Relaxed structures from a DFT study of Zn on Si's site at the Frank partial of interstitial type in Si (Fd-3m)

They can include metastable forms and reference structures, such as a clean host or a free molecule. Learned potentials proposed many of the starting structures, and made any amorphous part.

The defect in the dipole's cell (Si623Zn), relaxed in r2SCAN:
624
Lattice="20.0514 -20.3168 -0.0005 20.2121 20.3168 -0.0013 0 0 15.3992" pbc="T T T"
Si 25.362 -12.387 0.021
Si 18.655 -9.755 0.024
Si 14.124 -9.161 0.01
Si 20.903 -9.007 0.041
Si 14.139 -6.77 0.047
Si 25.579 6.78 0.031
Si 18.801 9.025 0.033
Si 25.589 9.174 -0.002
Si 21.051 9.771 0.014
Si 14.337 12.406 0.012
Si 25.381 -10.041 0.056
Si 27.667 -9.506 0.096
Si 27.67 -7.118 0.108
Si 20.929 -6.655 0.076
Si 29.936 -6.526 0.116
Si 23.209 -5.966 0.093
Si 16.373 -5.896 0.069
Si 23.256 -3.59 0.127
Si 16.385 -3.516 0.117
Si 25.547 -2.884 0.147
Si 11.8 -2.812 0.123
Si 18.664 -2.736 0.124
Si 21.048 2.751 0.118
Si 27.947 2.828 0.096
Si 23.33 3.528 0.103
Si 16.455 3.606 0.135
Si 23.341 5.909 0.057
Si 16.498 5.983 0.094
Si 9.778 6.564 0.129
Si 18.778 6.673 0.073
Si 12.042 7.147 0.115
Si 12.04 9.531 0.095
Si 14.325 10.061 0.053
Si 29.958 -4.114 0.15
Si 25.583 -0.465 0.237
Si 18.717 -0.364 0.186
Si 20.994 0.378 0.18
Si 14.167 2.897 0.165
Si 9.757 4.166 0.177
Si 14.175 0.475 0.278
Si 11.912 -0.293 0.428
Si 27.862 0.326 0.38
Si 8.297 -1.338 1.479
Si 31.44 1.393 1.501
Si 6.009 -1.136 1.603
Si 33.765 -1.079 1.636
Si 35.86 -1.934 1.748
Si 5.94 1.125 1.661
Si 33.718 1.187 1.712
Si 3.828 1.956 1.746
Si 37.77 1.984 1.735
Si 22.078 18.352 1.733
Si 19.929 19.163 1.749
Si 19.711 -19.143 1.759
Si 6.387 -4.769 1.842
Si 8.504 -3.635 1.844
Si 31.206 3.678 1.848
Si 22.127 16.01 1.834
Si 24.116 -16.062 1.877
Si 17.564 -15.992 1.858
Si 19.758 -15.203 1.869
Si 26.443 -13.25 1.945
Si 13.089 -13.192 1.886
Si 19.757 -12.871 1.907
Si 15.272 -12.224 1.901
Si 21.991 -12.143 1.925
Si 15.279 -9.868 1.934
Si 10.815 -9.575 1.897
Si 10.859 -7.196 1.893
Si 33.336 -4.712 1.884
Si 35.63 -4.234 1.871
Si 6.361 4.74 1.902
Si 33.32 4.804 1.865
Si 28.862 7.196 1.872
Si 22.201 9.03 1.941
Si 28.899 9.58 1.885
Si 24.43 9.885 1.92
Si 17.702 12.169 1.907
Si 24.435 12.243 1.885
Si 19.94 12.888 1.893
Si 26.618 13.221 1.867
Si 13.255 13.274 1.931
Si 19.931 15.219 1.85
Si 28.744 -10.434 2.024
Si 22.015 -9.808 1.963
Si 24.29 -9.179 1.983
Si 17.507 -9.014 1.952
Si 31.005 -7.48 2.027
Si 24.314 -6.816 2.015
Si 17.524 -6.653 1.99
Si 26.594 -6.196 2.037
Si 12.98 -6.032 1.975
Si 19.787 -5.878 2.005
Si 12.968 -3.594 2.038
Si 19.821 -3.515 2.043
Si 15.229 -2.735 2.049
Si 24.493 2.749 2.031
Si 19.891 3.531 2.039
Si 26.758 3.607 2.012
Si 19.923 5.895 1.999
Si 26.737 6.043 1.96
Si 13.11 6.211 2.042
Si 22.187 6.667 1.979
Si 15.391 6.83 2.016
Si 8.696 7.501 2.038
Si 15.412 9.194 1.979
Si 17.685 9.83 1.952
Si 10.958 10.454 2.022
Si 26.632 -3.789 2.066
Si 28.909 -3.138 2.115
Si 22.111 -2.784 2.054
Si 22.153 -0.408 2.101
Si 17.574 0.424 2.117
Si 24.432 0.352 2.138
Si 17.601 2.8 2.061
Si 10.792 3.158 2.136
Si 13.072 3.803 2.08
Si 15.306 -0.339 2.175
Si 28.828 -0.703 2.399
Si 10.871 0.72 2.429
Si 8.816 -0.063 3.341
Si 30.867 0.082 3.317
Si 5.028 -1.927 3.548
Si 32.54 -1.583 3.533
Si 7.133 1.597 3.586
Si 20.734 -18.343 3.691
Si 2.872 -1.159 3.651
Si 36.852 -1.136 3.675
Si 2.823 1.155 3.671
Si 36.815 1.177 3.679
Si 34.668 1.951 3.658
Si 18.934 18.356 3.685
Si 20.83 -16.002 3.789
Si 23.047 -15.265 3.806
Si 16.471 -15.221 3.787
Si 23.079 -12.951 3.847
Si 16.436 -12.901 3.823
Si 18.648 -12.097 3.836
Si 11.959 -10.229 3.828
Si 9.712 -6.546 3.81
Si 5.181 -4.217 3.757
Si 9.728 -4.153 3.793
Si 32.249 -3.866 3.808
Si 7.442 3.88 3.824
Si 29.97 4.174 3.789
Si 34.515 4.243 3.783
Si 29.994 6.562 3.805
Si 32.127 7.726 3.812
Si 25.588 9.176 3.849
Si 27.751 10.24 3.813
Si 21.052 12.112 3.821
Si 27.79 12.607 3.795
Si 23.266 12.919 3.805
Si 16.617 12.962 3.836
Si 23.224 15.241 3.764
Si 16.646 15.275 3.796
Si 18.861 16.014 3.775
Si 25.358 -12.393 3.871
Si 25.375 -10.049 3.906
Si 18.653 -9.756 3.874
Si 27.659 -9.518 3.946
Si 14.12 -9.163 3.862
Si 20.901 -9.008 3.89
Si 14.137 -6.771 3.897
Si 20.926 -6.657 3.926
Si 23.205 -5.969 3.943
Si 16.372 -5.897 3.919
Si 23.34 5.911 3.907
Si 16.499 5.983 3.944
Si 18.779 6.674 3.921
Si 25.576 6.784 3.883
Si 18.8 9.027 3.88
Si 12.039 9.528 3.943
Si 21.051 9.771 3.862
Si 14.323 10.061 3.9
Si 14.337 12.406 3.858
Si 27.656 -7.136 3.958
Si 29.92 -6.552 3.967
Si 29.938 -4.155 4.005
Si 23.248 -3.593 3.978
Si 16.386 -3.517 3.966
Si 25.534 -2.884 4
Si 11.8 -2.814 3.973
Si 18.665 -2.737 3.971
Si 18.721 -0.364 4.03
Si 21 0.379 4.02
Si 21.047 2.753 3.966
Si 27.902 2.829 3.96
Si 14.168 2.896 4.014
Si 23.329 3.529 3.951
Si 16.456 3.606 3.984
Si 9.755 4.164 4.026
Si 9.777 6.562 3.978
Si 12.041 7.145 3.964
Si 25.526 -0.462 4.106
Si 14.174 0.474 4.127
Si 27.782 0.31 4.246
Si 11.912 -0.295 4.277
Si 8.294 -1.337 5.326
Si 31.381 1.354 5.311
Si 6.006 -1.136 5.451
Si 33.731 -1.119 5.475
Si 5.926 1.125 5.518
Si 33.66 1.141 5.524
Si 19.74 -19.147 5.627
Si 35.841 -1.945 5.589
Si 3.81 1.953 5.608
Si 37.809 1.983 5.615
Si 22.087 18.349 5.589
Si 19.94 19.159 5.608
Si 24.113 -16.066 5.728
Si 17.561 -15.992 5.706
Si 19.755 -15.204 5.718
Si 13.084 -13.207 5.735
Si 10.86 -7.202 5.748
Si 6.385 -4.771 5.692
Si 33.329 -4.733 5.736
Si 35.623 -4.245 5.716
Si 8.502 -3.634 5.692
Si 31.191 3.649 5.689
Si 33.306 4.785 5.712
Si 28.846 7.212 5.74
Si 28.892 9.589 5.744
Si 24.433 12.244 5.735
Si 19.942 12.883 5.744
Si 26.618 13.218 5.717
Si 19.938 15.214 5.703
Si 22.132 16.007 5.686
Si 26.439 -13.254 5.796
Si 19.755 -12.873 5.757
Si 15.266 -12.231 5.751
Si 21.989 -12.146 5.775
Si 15.276 -9.874 5.784
Si 22.011 -9.811 5.813
Si 10.817 -9.584 5.757
Si 24.286 -9.185 5.833
Si 17.504 -9.019 5.802
Si 17.52 -6.657 5.84
Si 12.98 -6.034 5.827
Si 6.358 4.737 5.752
Si 26.726 6.045 5.817
Si 22.188 6.667 5.831
Si 22.2 9.03 5.791
Si 15.411 9.195 5.828
Si 17.687 9.821 5.806
Si 24.43 9.886 5.772
Si 17.707 12.156 5.764
Si 13.252 13.259 5.783
Si 28.74 -10.442 5.874
Si 31 -7.494 5.876
Si 24.306 -6.822 5.865
Si 26.586 -6.205 5.886
Si 19.782 -5.883 5.855
Si 26.62 -3.799 5.915
Si 12.969 -3.596 5.888
Si 19.814 -3.519 5.893
Si 22.101 -2.788 5.906
Si 15.23 -2.736 5.899
Si 24.473 2.748 5.888
Si 17.602 2.8 5.911
Si 19.892 3.532 5.89
Si 26.733 3.608 5.877
Si 13.072 3.802 5.93
Si 19.922 5.898 5.85
Si 13.11 6.21 5.892
Si 15.39 6.83 5.865
Si 8.693 7.495 5.889
Si 10.955 10.444 5.872
Si 28.896 -3.154 5.962
Si 22.124 -0.411 5.958
Si 15.307 -0.339 6.022
Si 17.576 0.423 5.964
Si 24.387 0.351 6
Si 10.792 3.157 5.986
Si 28.802 -0.717 6.241
Si 10.874 0.719 6.278
Si 8.819 -0.065 7.188
Si 30.843 0.073 7.158
Si 5.035 -1.927 7.4
Si 32.513 -1.601 7.378
Si 7.141 1.596 7.43
Si 2.88 -1.158 7.504
Si 36.835 -1.147 7.517
Si 2.808 1.155 7.542
Si 36.784 1.165 7.522
Si 34.63 1.93 7.473
Si 18.923 18.353 7.534
Si 20.711 -18.347 7.577
Si 20.823 -16.006 7.641
Si 16.463 -15.234 7.636
Si 5.181 -4.217 7.608
Si 9.727 -4.149 7.64
Si 29.965 4.162 7.635
Si 34.507 4.223 7.63
Si 27.788 12.61 7.649
Si 23.225 15.241 7.618
Si 16.645 15.273 7.641
Si 18.86 16.011 7.623
Si 23.042 -15.269 7.656
Si 23.074 -12.955 7.698
Si 16.43 -12.912 7.672
Si 25.354 -12.397 7.722
Si 18.642 -12.104 7.686
Si 11.965 -10.249 7.686
Si 18.649 -9.763 7.724
Si 14.12 -9.171 7.715
Si 20.896 -9.014 7.741
Si 14.137 -6.777 7.749
Si 9.709 -6.54 7.657
Si 32.237 -3.882 7.656
Si 7.443 3.88 7.673
Si 29.995 6.551 7.655
Si 25.574 6.784 7.742
Si 32.137 7.696 7.674
Si 18.8 9.026 7.737
Si 25.586 9.177 7.702
Si 21.051 9.769 7.714
Si 27.748 10.244 7.672
Si 21.053 12.11 7.673
Si 14.336 12.403 7.712
Si 23.266 12.919 7.658
Si 16.615 12.96 7.686
Si 25.37 -10.055 7.756
Si 27.655 -9.526 7.796
Si 27.649 -7.146 7.806
Si 20.92 -6.663 7.776
Si 29.913 -6.566 7.814
Si 23.198 -5.976 7.793
Si 16.37 -5.901 7.77
Si 29.925 -4.173 7.849
Si 23.238 -3.6 7.828
Si 16.384 -3.52 7.817
Si 25.522 -2.894 7.848
Si 11.8 -2.812 7.822
Si 18.662 -2.739 7.823
Si 21.043 2.752 7.821
Si 27.893 2.823 7.814
Si 23.324 3.53 7.811
Si 16.456 3.606 7.834
Si 23.338 5.911 7.762
Si 16.499 5.983 7.794
Si 9.777 6.561 7.829
Si 18.779 6.673 7.774
Si 12.042 7.143 7.814
Si 12.039 9.525 7.794
Si 14.323 10.059 7.752
Si 18.709 -0.366 7.883
Si 20.983 0.379 7.877
Si 14.168 2.897 7.864
Si 9.756 4.164 7.877
Si 25.502 -0.472 7.95
Si 14.177 0.475 7.976
Si 11.915 -0.294 8.126
Si 27.751 0.297 8.083
Si 31.344 1.341 9.149
Si 8.299 -1.337 9.177
Si 6.011 -1.136 9.303
Si 33.711 -1.131 9.303
Si 35.83 -1.941 9.439
Si 5.944 1.125 9.363
Si 33.625 1.13 9.365
Si 22.085 18.352 9.435
Si 19.666 -19.147 9.5
Si 6.386 -4.768 9.542
Si 8.504 -3.633 9.543
Si 3.833 1.954 9.453
Si 37.704 1.969 9.5
Si 31.185 3.638 9.536
Si 22.127 16.01 9.537
Si 19.937 19.161 9.452
Si 24.115 -16.063 9.578
Si 17.545 -16.007 9.559
Si 19.744 -15.214 9.569
Si 26.441 -13.253 9.646
Si 13.098 -13.247 9.602
Si 19.746 -12.883 9.608
Si 15.266 -12.246 9.603
Si 21.981 -12.153 9.625
Si 15.276 -9.884 9.637
Si 10.813 -9.574 9.599
Si 10.858 -7.195 9.591
Si 33.329 -4.726 9.586
Si 35.623 -4.243 9.56
Si 6.36 4.738 9.602
Si 33.321 4.725 9.585
Si 28.857 7.198 9.598
Si 22.199 9.03 9.643
Si 28.896 9.581 9.597
Si 24.428 9.886 9.624
Si 17.702 12.168 9.621
Si 24.434 12.244 9.587
Si 19.941 12.884 9.594
Si 26.617 13.222 9.568
Si 13.251 13.263 9.635
Si 19.933 15.214 9.554
Si 28.741 -10.44 9.725
Si 22.005 -9.819 9.663
Si 24.28 -9.192 9.683
Si 17.502 -9.025 9.653
Si 31.001 -7.493 9.725
Si 24.299 -6.831 9.714
Si 17.519 -6.661 9.691
Si 26.577 -6.218 9.734
Si 12.98 -6.031 9.675
Si 19.781 -5.886 9.706
Si 12.969 -3.594 9.737
Si 19.813 -3.521 9.744
Si 15.229 -2.735 9.749
Si 24.483 2.745 9.742
Si 19.889 3.531 9.743
Si 26.752 3.601 9.746
Si 19.921 5.895 9.702
Si 26.735 6.04 9.67
Si 13.11 6.211 9.743
Si 22.186 6.668 9.683
Si 15.391 6.83 9.716
Si 8.694 7.497 9.739
Si 15.412 9.194 9.679
Si 17.685 9.829 9.66
Si 10.956 10.444 9.722
Si 26.605 -3.817 9.763
Si 28.877 -3.18 9.8
Si 22.1 -2.79 9.758
Si 22.117 -0.412 9.808
Si 24.379 0.349 9.848
Si 17.573 0.424 9.819
Si 17.6 2.8 9.762
Si 10.793 3.158 9.836
Si 13.073 3.802 9.78
Si 15.306 -0.339 9.875
Si 28.757 -0.756 10.054
Si 10.876 0.72 10.128
Si 8.823 -0.066 11.039
Si 30.79 0.001 10.958
Si 5.032 -1.927 11.249
Si 32.514 -1.583 11.225
Si 7.147 1.597 11.282
Si 20.733 -18.345 11.399
Si 2.877 -1.159 11.352
Si 36.861 -1.144 11.351
Si 2.824 1.154 11.373
Si 36.646 1.156 11.424
Si 18.94 18.351 11.38
Si 20.826 -16.004 11.488
Si 16.431 -15.29 11.492
Si 23.044 -15.265 11.505
Si 16.41 -12.95 11.526
Si 23.077 -12.951 11.547
Si 18.626 -12.126 11.537
Si 11.968 -10.222 11.523
Si 9.71 -6.541 11.507
Si 5.181 -4.216 11.458
Si 9.728 -4.149 11.491
Si 32.255 -3.868 11.513
Si 34.392 1.729 11.467
Si 7.444 3.882 11.523
Si 34.483 4.09 11.525
Si 30.02 4.163 11.513
Si 30.031 6.557 11.511
Si 32.141 7.736 11.508
Si 27.748 10.245 11.519
Si 21.052 12.113 11.524
Si 27.789 12.611 11.497
Si 23.265 12.92 11.507
Si 16.61 12.982 11.545
Si 23.225 15.242 11.466
Si 16.63 15.304 11.505
Si 18.856 16.012 11.474
Si 25.357 -12.393 11.572
Si 25.375 -10.049 11.606
Si 18.641 -9.778 11.574
Si 27.66 -9.518 11.646
Si 14.125 -9.158 11.561
Si 20.89 -9.023 11.591
Si 14.14 -6.768 11.596
Si 20.917 -6.67 11.627
Si 23.196 -5.982 11.643
Si 16.373 -5.896 11.619
Si 23.34 5.909 11.611
Si 16.498 5.983 11.644
Si 18.778 6.673 11.623
Si 25.576 6.782 11.589
Si 18.8 9.025 11.585
Si 25.587 9.175 11.551
Si 12.04 9.53 11.645
Si 21.05 9.771 11.564
Si 14.324 10.061 11.601
Si 14.337 12.406 11.561
Si 27.658 -7.135 11.657
Si 29.923 -6.553 11.662
Si 29.942 -4.154 11.692
Si 23.237 -3.607 11.68
Si 16.385 -3.516 11.667
Si 25.52 -2.903 11.698
Si 11.8 -2.812 11.672
Si 18.663 -2.737 11.674
Si 18.715 -0.364 11.737
Si 20.992 0.378 11.733
Si 21.045 2.751 11.671
Si 27.947 2.8 11.677
Si 14.168 2.897 11.715
Si 23.327 3.527 11.659
Si 16.455 3.606 11.685
Si 9.758 4.166 11.726
Si 9.778 6.564 11.679
Si 12.043 7.146 11.665
Si 25.492 -0.489 11.79
Si 14.176 0.475 11.828
Si 27.734 0.304 11.905
Si 11.914 -0.294 11.977
Si 30.551 1.355 12.895
Si 8.297 -1.338 13.026
Si 33.728 -0.916 13.071
Si 6.01 -1.136 13.152
Si 5.942 1.126 13.211
Si 19.708 -19.146 13.313
Si 35.806 -1.848 13.269
Si 3.83 1.955 13.297
Si 37.762 1.967 13.303
Si 22.085 18.35 13.287
Si 19.94 19.162 13.302
Si 24.116 -16.062 13.426
Si 17.557 -16.007 13.409
Si 19.751 -15.208 13.418
Si 13.107 -13.17 13.429
Si 10.815 -9.574 13.447
Si 10.86 -7.195 13.442
Si 6.386 -4.769 13.392
Si 33.325 -4.727 13.439
Si 35.593 -4.174 13.411
Si 8.504 -3.634 13.392
Si 31.313 3.588 13.382
Si 33.358 4.832 13.424
Si 28.86 7.207 13.433
Si 28.897 9.586 13.441
Si 24.434 12.245 13.435
Si 19.94 12.887 13.445
Si 26.617 13.222 13.417
Si 19.933 15.218 13.404
Si 22.129 16.008 13.386
Si 26.443 -13.251 13.495
Si 19.752 -12.877 13.457
Si 15.28 -12.213 13.45
Si 21.988 -12.145 13.474
Si 15.288 -9.861 13.482
Si 22.014 -9.808 13.512
Si 24.291 -9.177 13.533
Si 17.511 -9.011 13.501
Si 17.526 -6.651 13.539
Si 12.981 -6.03 13.524
Zn 32.959 1.434 13.453
Si 6.361 4.74 13.452
Si 26.742 6.034 13.51
Si 22.186 6.668 13.531
Si 22.2 9.03 13.492
Si 15.411 9.195 13.529
Si 17.686 9.826 13.506
Si 24.429 9.887 13.472
Si 17.704 12.164 13.465
Si 13.255 13.263 13.485
Si 28.743 -10.436 13.575
Si 31.003 -7.482 13.577
Si 24.318 -6.812 13.564
Si 26.602 -6.186 13.584
Si 19.786 -5.879 13.555
Si 26.645 -3.774 13.612
Si 12.969 -3.593 13.587
Si 19.817 -3.516 13.594
Si 28.935 -3.116 13.643
Si 22.105 -2.788 13.608
Si 15.23 -2.735 13.599
Si 24.491 2.742 13.586
Si 17.601 2.8 13.612
Si 19.89 3.531 13.591
Si 26.757 3.593 13.572
Si 13.072 3.803 13.63
Si 19.922 5.895 13.551
Si 13.11 6.211 13.593
Si 15.39 6.83 13.566
Si 8.696 7.5 13.589
Si 10.957 10.453 13.573
Si 22.136 -0.411 13.664
Si 15.306 -0.339 13.725
Si 24.407 0.345 13.705
Si 17.574 0.424 13.669
Si 10.793 3.158 13.686
Si 28.911 -0.642 13.883
Si 10.874 0.72 13.978
Si 8.821 -0.066 14.889
Si 31.038 0.154 14.86
Si 32.661 -1.545 15.042
Si 5.033 -1.927 15.099
Si 7.144 1.597 15.131
Si 34.538 1.933 15.134
Si 20.734 -18.344 15.24
Si 2.878 -1.157 15.202
Si 36.832 -1.116 15.214
Si 2.824 1.156 15.22
Si 36.715 1.195 15.207
Si 18.914 18.365 15.224
Si 20.829 -16.002 15.337
Si 16.471 -15.226 15.341
Si 5.181 -4.216 15.307
Si 9.728 -4.149 15.34
Si 32.275 -3.827 15.347
Si 30.028 4.145 15.302
Si 34.521 4.23 15.346
Si 30.025 6.541 15.334
Si 27.789 12.611 15.346
Si 23.225 15.242 15.316
Si 16.628 15.308 15.329
Si 18.853 16.022 15.321
Si 23.047 -15.262 15.354
Si 16.435 -12.904 15.372
Si 23.081 -12.947 15.395
Si 18.647 -12.097 15.386
Si 11.964 -10.227 15.373
Si 9.71 -6.541 15.356
Si 7.444 3.881 15.373
Si 32.139 7.728 15.355
Si 27.749 10.245 15.365
Si 21.053 12.112 15.373
Si 23.266 12.92 15.356
Si 16.609 12.985 15.377
